MgZnI4 (P2/m), sheet, 2 layers | LDA | electron affinity 4.5 eV
TaMoN2, (10-10) film, about 8 Å thick, with P for the outermost N | PBE | work function 5.0 eV
WC-type niobium mononitride (No. 187), (11-20) surface plane, 5.9 Å thick | PBE (remark: doubtful: it includes the strain energy of another functional's geometry) | surface energy 3.0 J/m2
NbSSe, 2D sheet | r2SCAN (remark: doubtful) | work function 5.8 eV